Calculated properties

Crystal; Symmetry; Case; Method; Atomic volume [A^3/atom]
Pd₄Se₅SnTe₅; P3m1, no. 156; ε_[1-100] = -2.25%, uniaxial; r2SCAN+rVV10; 23.2